ωB97M-V/SMD//B3LYP-D4 with no outer waters gives Zr(C2O4)2(OH)(H2O)3⁻ (aq) (dodecahedral, singlet, ligand bound by 4 carboxyl O; ligand, in any protonation state: oxalate) an intrinsic atomic orbital charge on Zr of 1.74 e, a mean intrinsic atomic orbital charge per oxalate ligand of -1.40 e, an intrinsic atomic orbital charge on the hydroxide ligand of -0.46 e, a mean intrinsic atomic orbital charge per water ligand of 0.18 e and an intrinsic atomic orbital charge on the most positive H of 0.439 e.